| Compound | System | Method | Remark | Result |
|---|---|---|---|---|
| polar Pca2₁ phase of HfO$_{2}$ with 3.12 cat.% Be and compensating vacancies on 1.56% of O sites | (111) film at -2% biaxial strain, one quasi-random Hf31BeO63 cell, uniform polarization reversal through the tetragonal structure | r²SCAN+rVV10 | the tetragonal structure is distorted | volume per cation site (TS) 32.78 Å³; calculated band gap E$_{g}$ (at the transition state) 4.81 eV |
| AlN (wurtzite), Ca content 8.33% and Ti content 8.33% of cation sites | (0001) film at -2% biaxial strain, one quasi-random Al40Ca4Ti4N48 cell, lowest unconstrained path found for polarization reversal in 48 formula units | r²SCAN+rVV10 | - | volume per cation site (TS) 21.91 Å³; axial ratio c/a of the saddle-point configuration 1.672; calculated band gap E$_{g}$ (at the transition state) 2.07 eV |
| ZrO$_{2}$ (Pca2₁) doped with Sn at 6.25% of the cation sublattice | (111) film at -2% biaxial strain, one quasi-random Zr30Sn2O64 cell, uniform polarization reversal through the tetragonal structure | r²SCAN+rVV10 | - | volume per cation site (TS) 33.55 Å³; calculated band gap E$_{g}$ (at the transition state) 4.44 eV |
| wurtzite AlN with substitutional Mg on 6.25% of cations, charge-compensated by N vacancies on 2.08% of the N sublattice | stress-free, one quasi-random Al45Mg3N47 cell, uniform polarization reversal through the layered hexagonal structure | r²SCAN+rVV10 | - | volume per cation site (TS) 19.98 Å³; axial ratio c/a of the saddle-point configuration 1.314; calculated band gap E$_{g}$ (at the transition state) 1.14 eV |
| antipolar Pbca phase of ZrO$_{2}$ | clamped to the polar phase's (101) plane at -3% biaxial strain, in its own lowest orientation | r²SCAN+rVV10 | - | cell volume normalised by the number of cation sites 32.63 Å³; mean of the two in-plane normal stresses (positive in tension) -11.4 GPa |
| Al$_{0.67}$Sc$_{0.33}$N:As (wurtzite, 8.33% of anion sites substituted) | stress-free, one quasi-random Al32Sc16N44As4 cell | r²SCAN+rVV10 | - | cell volume normalised by the number of cation sites 24.48 Å³; lattice parameter ratio c/a 1.543; mean wurtzite u value 0.3933 |
| zinc blende AlN with Sr on 8.33% of the cation sites and Hf on 8.33% of the cation sites | stress-free, one quasi-random Al40Sr4Hf4N48 cell | r²SCAN+rVV10 | - | cell volume normalised by the number of cation sites 22.79 Å³ |
| antipolar orthorhombic (Pbca) HfO2 with Al on 6.25% of the cation sites and Mo on 3.12% of the cation sites | stress-free, one quasi-random Hf29Al2MoO64 cell | r²SCAN+rVV10 | - | cell volume normalised by the number of cation sites 32.38 Å³ |
| wurtzite Al0.75Sc0.25N with Ca on 2.08% of the cation sites and Si on 2.08% of the cation sites | stress-free, one quasi-random Al34Sc12SiCaN48 cell, lowest unconstrained path found for polarization reversal in 48 formula units | r²SCAN+rVV10 | - | volume per cation site (TS) 22.94 Å³; axial ratio c/a of the saddle-point configuration 1.560; calculated band gap E$_{g}$ (at the transition state) 3.60 eV |
| antipolar orthorhombic (Pbca) Hf0.5Zr0.5O2 with La on 3.12% of the cation sites, Gd on 3.12% of the cation sites and compensating vacancies on 1.56% of the O sites | stress-free, one quasi-random Hf15Zr15LaGdO63 cell | r²SCAN+rVV10 | - | cell volume normalised by the number of cation sites 33.78 Å³ |
| La/V co-doped orthorhombic Pbcn HfO$_{2}$ with 6.25% La and 6.25% V on the cation sites | stress-free, one quasi-random Hf28La2V2O64 cell | r²SCAN+rVV10 | - | cell volume normalised by the number of cation sites 36.37 Å³ |
| polar orthorhombic (Pca21) HfO2 with Nd on 6.25% of the cation sites and compensating vacancies on 1.56% of the O sites | (001) film at -2% biaxial strain, one quasi-random Hf30Nd2O63 cell, uniform polarization reversal with the polar and spacer layers swapping roles | r²SCAN+rVV10 | 4f levels left out | volume per cation site (TS) 32.76 Å³; calculated band gap E$_{g}$ (at the transition state) 4.15 eV |
| t-Hf$_{0.5}$Zr$_{0.5}$O$_{2}$:Ba (P42/nmc) with 6.25% Ba on the cation sublattice and 3.12% charge-compensating V_O on the O sublattice | clamped to the polar phase's (001) plane at 0% biaxial strain, in its own lowest orientation, one quasi-random Hf15Zr15Ba2O62 cell | r²SCAN+rVV10 | the tetragonal cell is distorted, and is tetragonal only on average | cell volume normalised by the number of cation sites 34.16 Å³; mean of the two in-plane normal stresses (positive in tension) -0.9 GPa |
| polar Pca2₁ phase of Hf$_{0.5}$Zr$_{0.5}$O$_{2}$ with 6.25 cat.% Ca and compensating vacancies on 3.12% of O sites | (001) film at -2% biaxial strain, one quasi-random Hf15Zr15Ca2O62 cell, uniform polarization reversal with the polar and spacer layers swapping roles | r²SCAN+rVV10 | - | volume per cation site (TS) 32.91 Å³; calculated band gap E$_{g}$ (at the transition state) 4.12 eV |
| Sn-doped monoclinic Hf$_{0.5}$Zr$_{0.5}$O$_{2}$ (P21/c) with 6.25% of cation sites substituted | clamped to the polar phase's (111) plane at +2% biaxial strain, in its own lowest orientation, one quasi-random Hf15Zr15Sn2O64 cell | r²SCAN+rVV10 | - | cell volume normalised by the number of cation sites 33.55 Å³; mean of the two in-plane normal stresses (positive in tension) -2.0 GPa |
| polar Pca2₁ phase of HfO$_{2}$ with 6.25 cat.% Mg and compensating vacancies on 3.12% of O sites | (111) film at 0% biaxial strain, one quasi-random Hf30Mg2O62 cell, lowest unconstrained path found for polarization reversal in 32 formula units | r²SCAN+rVV10 | - | volume per cation site (TS) 33.01 Å³; calculated band gap E$_{g}$ (at the transition state) 4.81 eV |